| crystal | space group | system | theory | remark | vacuum work function [eV] |
|---|---|---|---|---|---|
| inverse Heusler Mn2CoAl | - | (110)-oriented surface, 6.0-Å-thick slab | PBEsol | doubtful | 4.81 |
| MoCrSi2 | P21 | (001) surface, 14.1 Å film | PBEsol | - | 4.09 |
| ZrSnSe4 | P2/m | sheet, 2 layers | LDA | - | 6.07 |
| HfAl | P-6m2 | (11-20) surface, 9.2 Å film | PBEsol | - | 3.26 |
| NbH | - | (001) film, ~8 Å thick, outermost H replaced by Cl | optB88-vdW | - | 4.24 |
| Ac | Fm-3m | (110) surface, 11.7 Å film | r2SCAN | - | 2.73 |
| HfVSe4 | P2/m, No. 10 | sheet, 1 layer thick | LDA | - | 5.56 |
| GaBAs2 | R3m | (11-20) surface, 5.5 Å film | RPBE | - | 4.93 |